Relaxed structures from a DFT study of interstitial Cu at the Ga core of the 30° Shockley partial in GaSb (F-43m)

They can include metastable forms and reference structures, such as a clean host or a free molecule. Learned potentials proposed many of the starting structures, and made any amorphous part.

The defect in the dipole's cell (CuGa288Sb288, net moment 0.2 μB), relaxed in r2SCAN:
577
Lattice="23.1983 -21.2788 1.0439 21.9976 21.2788 -0.9209 0 0 17.3492" pbc="T T T"
Sb 13.52 10.178 -0.386
Ga 31.075 11.065 -0.312
Sb 18.606 6.636 -0.193
Sb 26.128 6.625 -0.164
Ga 21.115 7.512 -0.16
Ga 28.622 7.505 -0.224
Sb 21.088 10.167 -0.172
Sb 28.593 10.156 -0.226
Ga 23.593 11.047 -0.168
Ga 16.045 11.05 -0.243
Sb 16.077 13.717 -0.214
Ga 26.095 14.588 -0.162
Sb 23.707 3.084 -0.077
Ga 18.672 3.982 -0.119
Ga 26.197 3.974 -0.11
Sb 23.595 13.703 -0.129
Ga 18.6 14.596 -0.138
Sb 26.122 17.243 -0.081
Sb 18.663 17.255 -0.047
Ga 21.185 18.156 -0.022
Ga 16.462 0.449 0.065
Ga 23.828 0.433 0.051
Ga 29.05 -3.09 0.245
Sb 14.02 -0.485 0.16
Ga 14.038 -3.145 0.312
Sb 34.194 -3.89 0.372
Ga 11.611 -6.826 0.504
Sb 11.628 -4.214 0.513
Sb 9.08 -7.583 0.642
Ga 34.231 -6.623 0.563
Ga 6.61 -3.132 0.775
Sb 6.65 -0.456 0.935
Ga 36.843 -3.046 0.95
Ga 4.215 0.479 1.046
Sb 44.595 -0.456 1.183
Ga 42.123 0.458 1.248
Sb 4.564 3.119 1.296
Sb 37.089 -0.351 1.429
Ga 7.12 3.985 1.366
Cu 34.801 -1.54 1.528
Sb 7.18 6.646 1.474
Ga 37.315 4.049 1.615
Sb 37.355 6.689 1.655
Ga 9.717 7.495 1.691
Sb 12.363 3.041 1.837
Sb 34.83 3.204 1.801
Ga 32.361 7.564 1.795
Sb 32.342 10.202 1.826
Ga 12.258 11.08 1.76
Sb 14.812 6.633 1.867
Sb 29.887 6.637 1.935
Sb 17.314 10.175 1.939
Sb 10.367 -0.675 2.01
Ga 14.866 3.972 1.96
Ga 29.94 3.982 1.998
Sb 22.373 6.625 2.018
Ga 17.328 7.515 1.961
Ga 24.873 7.506 2.006
Sb 24.843 10.158 1.996
Ga 27.34 11.038 1.951
Ga 19.829 11.052 1.995
Sb 19.845 13.711 2.034
Sb 27.333 13.688 1.986
Sb 32.458 -0.437 2.111
Sb 19.943 3.091 2.072
Sb 27.458 3.092 2.063
Ga 22.442 3.972 2.08
Ga 22.354 14.597 2.051
Sb 22.405 17.253 2.14
Ga 24.911 18.152 2.116
Sb 25.132 -0.455 2.21
Ga 20.097 0.442 2.245
Ga 27.62 0.441 2.161
Ga 22.769 -17.264 2.344
Sb 17.611 -0.451 2.294
Ga 12.737 0.437 2.275
Sb 20.263 -18.159 2.379
Sb 22.834 -14.61 2.426
Ga 25.346 -13.727 2.437
Ga 22.83 -6.642 2.438
Sb 22.768 -3.989 2.369
Ga 17.753 -3.103 2.398
Ga 25.269 -3.107 2.372
Ga 17.85 -13.71 2.492
Sb 17.853 -11.061 2.52
Sb 25.369 -11.069 2.468
Ga 20.352 -10.177 2.471
Ga 27.884 -10.192 2.516
Sb 20.329 -7.525 2.456
Sb 27.874 -7.532 2.489
Ga 15.315 -6.662 2.539
Sb 15.273 -4.01 2.488
Sb 30.324 -3.99 2.462
Ga 32.835 -3.11 2.541
Ga 30.39 -6.651 2.576
Ga 10.338 -3.263 2.619
Sb 32.942 -11.102 2.683
Ga 12.85 -10.22 2.661
Sb 12.835 -7.579 2.696
Ga 34.812 0.725 2.724
Sb 35.494 -7.514 2.768
Ga 7.827 -6.715 2.828
Sb 7.843 -4.073 2.889
Ga 38.026 -6.666 2.995
Ga 8.109 0.452 2.995
Sb 38.082 -4.003 3.101
Ga 40.627 -3.125 3.179
Sb 3.052 -0.46 3.219
Ga 0.58 0.457 3.286
Sb 40.901 -0.469 3.407
Sb 8.43 3.068 3.52
Ga 38.459 0.442 3.613
Sb 38.543 3.12 3.744
Ga 36.114 7.56 3.844
Ga 10.997 3.879 3.931
Sb 10.995 6.571 3.892
Ga 33.633 4.165 3.97
Sb 33.594 6.773 3.972
Ga 13.515 7.494 4.012
Sb 13.522 10.174 3.958
Ga 31.094 11.054 4.021
Sb 31.212 3.098 4.148
Sb 18.598 6.629 4.146
Ga 28.632 7.519 4.109
Sb 28.598 10.169 4.109
Ga 16.043 11.054 4.098
Sb 16.07 13.721 4.136
Sb 16.152 3.089 4.172
Ga 18.665 3.973 4.222
Ga 26.2 3.973 4.228
Sb 26.14 6.627 4.17
Ga 21.108 7.509 4.179
Sb 21.088 10.166 4.165
Ga 23.594 11.05 4.169
Sb 23.606 13.707 4.206
Ga 18.592 14.596 4.208
Ga 26.109 14.594 4.173
Sb 23.712 3.087 4.257
Sb 18.647 17.255 4.308
Sb 26.159 17.253 4.252
Ga 21.166 18.153 4.325
Sb 21.394 -0.451 4.397
Sb 28.814 -0.456 4.379
Ga 16.294 0.445 4.433
Ga 23.878 0.437 4.371
Ga 31.285 0.425 4.365
Sb 23.998 -18.161 4.505
Ga 26.52 -17.264 4.518
Ga 21.508 -3.103 4.529
Ga 19.035 -17.26 4.572
Sb 19.087 -14.606 4.644
Sb 26.595 -14.607 4.609
Ga 21.589 -13.72 4.605
Sb 21.601 -11.065 4.636
Ga 24.107 -10.184 4.634
Sb 24.089 -7.528 4.616
Ga 26.599 -6.653 4.644
Ga 19.077 -6.645 4.627
Sb 19.018 -3.993 4.563
Sb 26.541 -3.997 4.562
Ga 29.045 -3.101 4.609
Sb 13.795 -0.48 4.554
Ga 29.12 -13.73 4.677
Sb 29.156 -11.065 4.698
Ga 16.607 -10.182 4.7
Sb 16.584 -7.534 4.692
Ga 14.011 -3.127 4.653
Sb 14.121 -11.087 4.794
Ga 31.682 -10.187 4.826
Sb 31.696 -7.508 4.769
Sb 34.251 -3.894 4.772
Ga 11.548 -6.651 4.85
Ga 34.216 -6.581 4.886
Sb 11.524 -3.983 4.865
Sb 9.074 -7.578 4.979
Ga 6.67 -3.144 5.105
Sb 6.917 -0.479 5.212
Ga 34.896 0.699 5.234
Ga 36.818 -3.092 5.265
Ga 4.418 0.452 5.337
Sb 44.519 -0.459 5.556
Ga 42.047 0.452 5.641
Sb 4.592 3.109 5.624
Sb 37.175 -0.471 5.727
Ga 7.135 3.977 5.685
Sb 7.192 6.641 5.799
Ga 37.345 4.077 5.93
Sb 37.364 6.71 5.995
Ga 9.724 7.495 6.022
Sb 34.875 3.211 6.071
Ga 12.256 11.091 6.097
Sb 12.325 3.023 6.192
Sb 14.8 6.616 6.212
Ga 32.355 7.572 6.176
Sb 32.341 10.207 6.183
Ga 14.846 3.949 6.307
Ga 29.934 3.987 6.298
Sb 29.881 6.641 6.271
Ga 17.32 7.504 6.3
Ga 24.875 7.504 6.338
Sb 17.312 10.166 6.275
Sb 24.841 10.157 6.332
Ga 19.828 11.046 6.331
Ga 27.339 11.033 6.29
Sb 27.327 13.682 6.33
Sb 32.753 -0.391 6.436
Sb 19.949 3.091 6.407
Sb 27.454 3.089 6.401
Ga 22.446 3.972 6.416
Sb 22.376 6.625 6.352
Sb 19.85 13.705 6.368
Ga 22.359 14.594 6.384
Ga 24.922 18.157 6.44
Ga 20.123 0.443 6.54
Ga 27.574 0.437 6.541
Sb 22.416 17.252 6.468
Sb 17.644 -0.456 6.564
Sb 25.098 -0.458 6.572
Sb 20.251 -18.162 6.726
Ga 22.76 -17.263 6.687
Sb 22.765 -3.99 6.711
Ga 17.755 -3.108 6.722
Ga 25.264 -3.109 6.712
Sb 22.829 -14.608 6.767
Ga 17.859 -13.7 6.828
Ga 25.34 -13.718 6.777
Sb 25.37 -11.061 6.806
Ga 20.354 -10.174 6.812
Sb 20.327 -7.522 6.8
Sb 27.885 -7.521 6.827
Ga 22.828 -6.643 6.78
Sb 15.277 -4.014 6.807
Sb 30.372 -3.962 6.803
Ga 12.573 0.423 6.775
Sb 17.856 -11.053 6.861
Ga 27.887 -10.183 6.856
Ga 15.322 -6.666 6.864
Ga 30.403 -6.628 6.908
Ga 32.887 -3.033 6.857
Sb 32.944 -11.103 7.02
Ga 12.85 -10.224 6.961
Sb 12.839 -7.585 6.96
Sb 35.476 -7.507 7.092
Ga 10.307 -3.258 7.144
Ga 7.82 -6.726 7.172
Ga 38.005 -6.656 7.342
Sb 7.819 -4.087 7.262
Sb 38.052 -3.992 7.453
Ga 40.594 -3.115 7.528
Sb 3.11 -0.453 7.48
Ga 7.937 0.477 7.5
Ga 0.637 0.458 7.566
Sb 10.292 -0.667 7.758
Sb 40.773 -0.451 7.798
Sb 8.392 3.088 7.876
Ga 38.294 0.494 7.965
Sb 38.515 3.15 8.089
Sb 10.986 6.577 8.234
Ga 36.108 7.574 8.184
Ga 10.976 3.89 8.28
Ga 33.636 4.015 8.295
Sb 33.626 6.67 8.301
Ga 13.508 7.499 8.35
Sb 13.519 10.177 8.291
Ga 28.622 7.506 8.448
Sb 28.593 10.156 8.447
Ga 16.044 11.05 8.433
Ga 31.075 11.065 8.36
Sb 16.172 3.085 8.507
Sb 31.171 3.127 8.477
Sb 18.606 6.636 8.483
Sb 26.129 6.625 8.509
Ga 21.115 7.512 8.515
Sb 21.088 10.167 8.503
Ga 23.593 11.047 8.507
Sb 16.074 13.715 8.463
Sb 23.596 13.703 8.546
Ga 18.596 14.595 8.537
Ga 26.095 14.588 8.513
Ga 31.389 0.487 8.562
Sb 23.707 3.085 8.596
Ga 18.672 3.982 8.556
Ga 26.198 3.973 8.566
Sb 26.122 17.243 8.594
Sb 18.662 17.254 8.628
Sb 21.34 -0.451 8.747
Sb 28.904 -0.447 8.682
Ga 16.462 0.448 8.74
Ga 23.828 0.433 8.722
Ga 21.184 18.155 8.654
Sb 24.011 -18.161 8.834
Ga 26.532 -17.265 8.844
Sb 14.02 -0.485 8.835
Ga 19.023 -17.262 8.915
Sb 26.601 -14.609 8.937
Ga 21.584 -13.721 8.945
Sb 19.002 -3.989 8.903
Sb 26.55 -3.988 8.896
Ga 21.494 -3.102 8.866
Ga 29.058 -3.097 8.932
Sb 19.081 -14.606 8.984
Ga 29.128 -13.739 9.007
Sb 21.604 -11.065 8.974
Sb 29.158 -11.072 9.033
Ga 16.594 -10.183 9.039
Ga 24.11 -10.182 8.973
Sb 16.568 -7.533 9.033
Sb 24.096 -7.526 8.953
Ga 19.062 -6.642 8.967
Ga 26.605 -6.645 8.978
Ga 14.038 -3.145 8.986
Sb 14.096 -11.059 9.134
Sb 31.692 -7.506 9.106
Sb 34.231 -3.883 9.107
Ga 31.681 -10.185 9.161
Ga 11.611 -6.827 9.177
Ga 34.209 -6.569 9.218
Sb 11.628 -4.215 9.187
Sb 9.08 -7.584 9.315
Ga 6.61 -3.133 9.45
Ga 36.774 -3.039 9.613
Sb 6.652 -0.457 9.61
Ga 4.218 0.479 9.721
Sb 44.6 -0.458 9.856
Ga 42.127 0.449 9.922
Sb 4.566 3.119 9.971
Ga 7.121 3.985 10.04
Sb 36.938 -0.392 10.086
Sb 7.181 6.646 10.149
Ga 37.316 4.064 10.297
Sb 37.355 6.7 10.332
Ga 9.718 7.497 10.365
Ga 12.256 11.094 10.432
Sb 12.364 3.04 10.511
Sb 34.832 3.225 10.493
Sb 14.812 6.633 10.543
Ga 32.358 7.568 10.47
Sb 32.342 10.205 10.5
Ga 14.867 3.973 10.636
Sb 29.885 6.64 10.607
Ga 17.328 7.516 10.637
Sb 17.313 10.176 10.615
Ga 27.341 11.038 10.625
Sb 10.368 -0.675 10.685
Sb 19.944 3.091 10.747
Sb 27.459 3.091 10.735
Ga 29.94 3.988 10.672
Sb 22.374 6.625 10.692
Ga 24.874 7.506 10.68
Sb 24.843 10.158 10.671
Ga 19.828 11.052 10.67
Sb 19.844 13.711 10.708
Sb 27.334 13.688 10.66
Ga 22.353 14.596 10.726
Sb 32.518 -0.433 10.797
Ga 27.613 0.439 10.834
Ga 22.443 3.972 10.754
Sb 22.403 17.253 10.815
Ga 24.91 18.151 10.791
Sb 25.126 -0.455 10.881
Ga 12.738 0.436 10.95
Ga 20.098 0.443 10.918
Ga 22.768 -17.265 11.019
Sb 22.765 -3.989 11.042
Ga 25.264 -3.106 11.042
Sb 17.612 -0.451 10.968
Sb 20.265 -18.165 11.054
Sb 22.834 -14.61 11.101
Ga 25.346 -13.727 11.111
Sb 25.369 -11.069 11.143
Ga 20.352 -10.176 11.145
Sb 20.329 -7.524 11.13
Ga 22.83 -6.642 11.112
Sb 30.345 -3.981 11.142
Ga 17.753 -3.103 11.073
Ga 17.85 -13.704 11.168
Sb 17.854 -11.057 11.195
Ga 27.884 -10.191 11.19
Sb 27.875 -7.531 11.163
Ga 15.315 -6.661 11.214
Ga 30.388 -6.641 11.244
Sb 15.274 -4.009 11.163
Ga 32.851 -3.052 11.192
Ga 12.849 -10.216 11.336
Ga 10.339 -3.263 11.294
Ga 34.807 0.712 11.317
Sb 32.943 -11.101 11.357
Sb 12.835 -7.577 11.371
Sb 35.479 -7.504 11.42
Ga 7.828 -6.716 11.503
Sb 7.844 -4.074 11.564
Ga 38.011 -6.657 11.663
Ga 8.11 0.452 11.67
Sb 38.069 -3.995 11.751
Ga 40.616 -3.125 11.849
Sb 3.054 -0.46 11.893
Ga 0.584 0.456 11.958
Sb 40.893 -0.471 12.074
Ga 38.43 0.402 12.172
Sb 8.431 3.068 12.195
Sb 38.54 3.091 12.405
Ga 36.111 7.566 12.519
Ga 10.998 3.88 12.605
Ga 33.622 4.178 12.649
Sb 10.995 6.572 12.566
Sb 33.589 6.783 12.65
Sb 13.519 10.18 12.629
Ga 13.514 7.499 12.686
Ga 31.094 11.054 12.697
Sb 16.153 3.089 12.847
Sb 31.205 3.101 12.821
Sb 18.599 6.629 12.821
Sb 26.14 6.627 12.844
Ga 28.631 7.522 12.782
Sb 21.088 10.166 12.839
Sb 28.598 10.171 12.783
Ga 23.595 11.049 12.844
Ga 16.04 11.061 12.773
Sb 16.063 13.73 12.804
Ga 26.11 14.594 12.848
Sb 23.711 3.088 12.931
Ga 18.666 3.972 12.897
Ga 26.199 3.974 12.899
Ga 21.109 7.509 12.854
Sb 23.606 13.707 12.88
Ga 18.588 14.597 12.881
Sb 26.159 17.253 12.927
Ga 23.876 0.438 13.045
Ga 31.263 0.423 12.964
Sb 18.64 17.255 12.978
Ga 21.161 18.153 12.999
Sb 21.393 -0.451 13.072
Sb 28.799 -0.452 13.054
Ga 16.295 0.445 13.108
Sb 23.999 -18.161 13.179
Ga 19.024 -17.268 13.241
Ga 26.521 -17.263 13.193
Sb 19.018 -3.993 13.238
Sb 26.531 -3.998 13.232
Ga 21.507 -3.103 13.203
Sb 13.796 -0.48 13.229
Sb 19.085 -14.612 13.316
Sb 26.596 -14.607 13.283
Ga 21.586 -13.723 13.278
Sb 21.599 -11.067 13.311
Ga 24.106 -10.185 13.308
Sb 24.087 -7.529 13.291
Ga 26.597 -6.652 13.316
Ga 19.077 -6.644 13.301
Ga 14.012 -3.127 13.328
Ga 29.03 -3.097 13.263
Ga 29.121 -13.729 13.351
Sb 29.156 -11.064 13.372
Ga 16.606 -10.179 13.375
Sb 16.584 -7.532 13.367
Sb 31.695 -7.506 13.437
Sb 34.238 -3.88 13.427
Sb 14.12 -11.082 13.469
Ga 31.681 -10.184 13.498
Ga 11.548 -6.651 13.526
Ga 34.21 -6.566 13.542
Sb 11.524 -3.982 13.54
Sb 9.074 -7.577 13.654
Ga 6.67 -3.144 13.78
Ga 34.893 0.714 13.828
Ga 36.801 -3.082 13.914
Sb 6.917 -0.479 13.887
Ga 4.418 0.452 14.012
Sb 44.519 -0.459 14.226
Sb 37.168 -0.463 14.342
Ga 42.047 0.452 14.3
Sb 4.593 3.109 14.299
Ga 7.135 3.977 14.36
Sb 7.192 6.643 14.474
Ga 37.344 4.071 14.584
Sb 34.874 3.206 14.735
Sb 37.365 6.705 14.663
Ga 9.725 7.496 14.697
Ga 12.255 11.096 14.77
Sb 12.324 3.023 14.867
Sb 14.8 6.617 14.885
Sb 29.878 6.646 14.946
Ga 32.353 7.576 14.855
Sb 17.311 10.168 14.948
Sb 32.341 10.21 14.861
Ga 14.846 3.95 14.981
Ga 29.928 3.995 14.963
Sb 22.377 6.625 15.027
Ga 17.32 7.506 14.974
Ga 24.876 7.504 15.012
Sb 24.842 10.156 15.007
Ga 19.828 11.046 15.006
Ga 27.339 11.033 14.966
Sb 19.849 13.705 15.04
Sb 27.328 13.682 15.006
Sb 32.74 -0.367 15.059
Sb 19.949 3.091 15.082
Sb 27.451 3.093 15.075
Ga 22.447 3.972 15.091
Ga 22.359 14.595 15.058
Sb 22.414 17.253 15.141
Ga 24.921 18.157 15.114
Sb 17.645 -0.456 15.239
Sb 25.092 -0.457 15.248
Ga 20.124 0.442 15.216
Ga 27.565 0.441 15.212
Sb 20.25 -18.163 15.393
Ga 22.759 -17.263 15.36
Sb 22.829 -14.608 15.44
Sb 22.763 -3.99 15.386
Ga 17.756 -3.108 15.397
Ga 25.261 -3.108 15.384
Ga 12.573 0.423 15.449
Ga 17.858 -13.701 15.498
Ga 25.34 -13.718 15.451
Sb 17.856 -11.054 15.534
Sb 25.369 -11.061 15.48
Ga 20.354 -10.175 15.486
Ga 27.887 -10.182 15.529
Sb 20.327 -7.523 15.474
Sb 27.885 -7.521 15.5
Ga 15.322 -6.665 15.539
Ga 22.827 -6.643 15.454
Sb 15.277 -4.014 15.483
Sb 30.348 -3.961 15.461
Ga 32.842 -2.999 15.477
Ga 12.85 -10.223 15.638
Sb 12.84 -7.584 15.636
Ga 30.403 -6.626 15.573
Sb 32.944 -11.101 15.693
Sb 35.477 -7.497 15.752
Ga 7.821 -6.726 15.847
Ga 10.307 -3.257 15.819
Sb 7.819 -4.087 15.937
Ga 38.005 -6.651 16.018
Sb 38.043 -3.98 16.105
Ga 40.594 -3.113 16.202
Sb 3.107 -0.452 16.155
Ga 0.632 0.458 16.239
Ga 7.937 0.477 16.175
Sb 10.291 -0.667 16.432
Sb 40.787 -0.451 16.464
Ga 38.314 0.5 16.538
Sb 8.392 3.088 16.551
Sb 38.515 3.151 16.749
Sb 10.985 6.578 16.908
Ga 36.111 7.567 16.854
Ga 10.976 3.89 16.955
Ga 33.634 4.009 16.951
Sb 33.628 6.665 16.977
Ga 13.508 7.498 17.023
Sb 31.166 3.135 17.144
Ga 31.384 0.498 17.177
Sb 16.172 3.086 17.181
Sb 21.34 -0.452 17.424
Sb 28.902 -0.441 17.351
Sb 24.009 -18.16 17.507
Ga 26.531 -17.264 17.518
Ga 21.495 -3.103 17.542
Ga 19.026 -17.262 17.583
Sb 26.602 -14.608 17.611
Ga 21.584 -13.722 17.618
Sb 21.603 -11.066 17.648
Ga 24.11 -10.182 17.647
Sb 24.096 -7.526 17.627
Ga 19.062 -6.643 17.641
Sb 19.003 -3.989 17.578
Sb 26.546 -3.988 17.571
Sb 19.081 -14.607 17.655
Ga 29.129 -13.738 17.681
Sb 29.158 -11.069 17.707
Ga 16.595 -10.185 17.713
Sb 16.568 -7.535 17.708
Ga 26.606 -6.646 17.652
Sb 14.097 -11.065 17.808
Ga 31.684 -10.184 17.835
Sb 31.691 -7.499 17.779
